Task: estimate the r2SCAN result for CaMg3Ag4 in P4/mmm, #123.
Answer: electrons per atom (filled shells, Ag 4d) 9.9 and band centre from the Fermi level (filled shells, Ag 4d) -5.21 eV

Task: estimate the r2SCAN result for Zn5Al2 in P4/mbm, #127.
Answer: colour CIELAB (L*) 94, colour CIELAB (a*) 0.00, colour CIELAB (b*) 0.00 and colour CIELAB (C*) 1

Task: estimate the r2SCAN result for Ca6AuIn2 in P42/mnm, #136.
Answer: permittivity at 633 nm (ε1) -11 and permittivity at 633 nm (ε2) 13

Q: What does r2SCAN give for Ta5Mo3 in P2/m, #10?
A: The computed band gap with spin-orbit coupling is 0.00 eV.

Task: estimate the r²SCAN+rVV10 result for Cs2CdZn2S4 in C2/m.
Answer: formation energy -1.1 eV/atom

Q: What does r²SCAN+rVV10 give for C15H16N2O5S in P-1, #2?
A: The electrons per atom (filled shells, C 2p) is 2.6, the band centre from the valence band top (filled shells, C 2p) is -5.43 eV, the electrons per atom (filled shells, H 1s) is 0.6, the band centre from the valence band top (filled shells, H 1s) is -5.60 eV, the electrons per atom (filled shells, O 2p) is 4.4 and the band centre from the valence band top (filled shells, O 2p) is -4.52 eV.

Q: What does r2SCAN give for LaY5Se6 in C2/m?
A: The absorption of a small sphere in water (400 to 700 nm) is 52 μm²/μm³ and the absorption of a small sphere in water (700 to 1350 nm) is 6.5 μm²/μm³.

Task: estimate the r²SCAN+U+rVV10 result for MnAlCl6 in C2.
Answer: Curie temperature 11 K, mean field temperature 15 K, Curie Weiss temperature 15 K, magnon bandwidth 3.1 meV, spin wave stiffness 13 meV Å² and exchange stiffness 0.12 pJ/m